Computed values

When Sn$_2$Ag$_2$HfSc in #156 is calculated with r2SCAN, the electrons per atom (filled shells, Sc 3d) is 1.9, the band centre from the Fermi level (filled shells, Sc 3d) is -1.94 eV, the electrons per atom (filled shells, Hf 5d) is 3.1, the band centre from the Fermi level (filled shells, Hf 5d) is -2.38 eV, the electrons per atom (filled shells, Ag 4d) is 9.7 and the band centre from the Fermi level (filled shells, Ag 4d) is -5.91 eV.
We ran r2SCAN+rVV10 on Ba$_2$Sb$_2$Te in #139 and found that its electrons per atom (filled shells, Ba 5p) is 6.0, its band centre from the Fermi level (filled shells, Ba 5p) is -13.85 eV, its electrons per atom (filled shells, Sb 5s) is 1.8, its band centre from the Fermi level (filled shells, Sb 5s) is -8.87 eV, its electrons per atom (filled shells, Sb 5p) is 3.8 and its electrons per atom (filled shells, Te 5s) is 1.9.